1. NaLi2Sb (R3m): GGA-PBEsol K0 19 GPa
2. Fr2AgBiBr2Cl4 (#139): GGA-PBEsol average high-frequency dielectric constant 4.867, static refractive index n(0) averaged over directions 2.206
3. PbTi2O5 (#59): GGA-PBEsol total (electronic + ionic) dielectric constant 26.4
4. WSi2C3 (#156): r²SCAN DOS within ~0.2 eV of EF 0.250 states/eV per atom
5. MgHgS2 (#12), at the lattice parameters of MgHgSe2: evGW@r2SCAN calculated direct gap Eg,dir 3.654 eV
6. HfZrSiP (#160), at the lattice parameters of HfZrAsP: PBEsol+SOC DOS within ~0.2 eV of EF 0.706 states/eV per atom, mean Fermi velocity ⟨vF⟩ 2.843 10⁵ m/s
7. Ba2Ir2RhAuB4 (#21): LDA E_f -0.31 eV/atom
8. Sc2MoC2 (#15): HSE volume 13.9 A^3/atom
9. Au2SnGeAs2 (P1): HSE volume 23.6 A^3/atom
10. Pt9Al2Ga (P-3m1): AM05 DOS within ~0.4 eV of EF 0.578 states/eV per atom, ΔE_mix vs. Pm-3m Pt3Al and Pm-3m Pt3Ga 0.463 meV per atom
11. MgCoGe (P4/nmm), +0.75% biaxial strain in the (001) plane: PET-OMAD-S (machine-learned potential) lowest q = 0 optical phonon frequency ν_opt (minus sign if imaginary) 138.7 1/cm
12. Na2ZnSiTe4 (#82): PET-OMAD-S (machine-learned potential) (remark: without LO-TO splitting) highest phonon wavenumber at q = 0 (without LO–TO splitting) 355 1/cm
13. YAl (Cmcm): GGA-PBEsol DOS within ~0.2 eV of EF 1.165 states/eV per atom, mean Fermi velocity ⟨vF⟩ 2.633 10⁵ m/s, Drude plasma energy ħω_p averaged over directions 3.846 eV, direction-averaged ρλ 13.25 10⁻¹⁶ Ω m²
14. YPt3Ge (#99): AM05 volume 18.2 A^3/atom
15. MgHgSe2 (P-4m2): TM volume 27.5 A^3/atom
16. CdSc2Ag (#123): GGA-PBEsol DOS within ~0.2 eV of EF 1.013 states/eV per atom, mean Fermi velocity ⟨vF⟩ 2.735 10⁵ m/s